{"compound": "BaGa2Ir", "space_group": "Cmcm", "method": "r²SCAN", "computed energy band gap [eV]": 0.00}